- tetragonal Zn2Pd2Ca (space group I4/mmm, no. 139): r2SCAN states at the Fermi level per eV per atom of its element (Ca 3d) 0.28, states at the Fermi level per eV per atom of its element (Pd 4d) 0.11, states at the Fermi level per eV per atom of its element (Zn 3d) 0.007
- TiPt2Al2 (space group Pmmn): r2SCAN states at the Fermi level per eV per atom of its element (Ti 3d) 1.00, states at the Fermi level per eV per atom of its element (Pt 5d) 0.24, states at the Fermi level per eV per atom of its element (Al 3p) 0.28
- Zr8RhPd3 (space group P4/mmm): r2SCAN states at the Fermi level per eV per atom of its element (Zr 4d) 0.70, states at the Fermi level per eV per atom of its element (Rh 4d) 0.65, states at the Fermi level per eV per atom of its element (Pd 4d) 0.26
- orthorhombic In2Y5Te2 (space group Cmce, no. 64): r2SCAN+rVV10 states at the Fermi level per eV per atom of its element (Y 4d) 0.63, states at the Fermi level per eV per atom of its element (In 5s) 0.007, states at the Fermi level per eV per atom of its element (In 5p) 0.091, states at the Fermi level per eV per atom of its element (Te 5s) 0.006, states at the Fermi level per eV per atom of its element (Te 5p) 0.034
- hexagonal ScSe (space group P63/mmc, no. 194): r2SCAN states at the Fermi level per eV per atom of its element (Sc 3d) 0.46, states at the Fermi level per eV per atom of its element (Se 4p) 0.028
- cubic NiFeZrSc (space group F-43m, no. 216): r2SCAN states at the Fermi level per eV per atom of its element (Sc 3d) 0.28, states at the Fermi level per eV per atom of its element (Zr 4d) 0.59, states at the Fermi level per eV per atom of its element (Fe 3d) 0.33, states at the Fermi level per eV per atom of its element (Ni 3d) 0.23
- hexagonal MnGe (space group P63/mmc, no. 194): r2SCAN states at the Fermi level per eV per atom of its element (Mn 3d) 0.23, states at the Fermi level per eV per atom of its element (Ge 4s) 0.038, states at the Fermi level per eV per atom of its element (Ge 4p) 0.23
- Heusler SnPd2Er: r2SCAN states at the Fermi level per eV per atom of its element (Er 5d) 0.50, states at the Fermi level per eV per atom of its element (Pd 4d) 0.27, states at the Fermi level per eV per atom of its element (Sn 5s) 0.032, states at the Fermi level per eV per atom of its element (Sn 5p) 0.53
- tetragonal ordered MgHf0.5Ti0.5Rh2 (space group P4/mmm, no. 123): r2SCAN states at the Fermi level per eV per atom of its element (Hf 5d) 0.21, states at the Fermi level per eV per atom of its element (Ti 3d) 0.38, states at the Fermi level per eV per atom of its element (Rh 4d) 0.11
- triclinic ordered Mg0.5Zn0.5Ga2 (space group P-1, no. 2): r2SCAN states at the Fermi level per eV per atom of its element (Zn 3d) 0.012, states at the Fermi level per eV per atom of its element (Ga 4s) 0.067, states at the Fermi level per eV per atom of its element (Ga 4p) 0.24
- orthorhombic Zn9Au4Ti11 (space group Cmmm, no. 65): r2SCAN states at the Fermi level per eV per atom of its element (Ti 3d) 0.82, states at the Fermi level per eV per atom of its element (Au 5d) 0.091, states at the Fermi level per eV per atom of its element (Zn 3d) 0.012
- monoclinic Co2YLaGe2C (space group Cm, no. 8): r2SCAN states at the Fermi level per eV per atom of its element (C 2p) 0.18